interstitial C at the Σ11 (113)[1-10] symmetric tilt grain boundary in fluorite CoSi2, 1.07 solute atoms per nm² by GGA-PBEsol (remark: not checked against measurements) -> segregation energy relative to the equivalent site in bulk CoSi$_{2}$ (negative if bound), most stable site -1.17 eV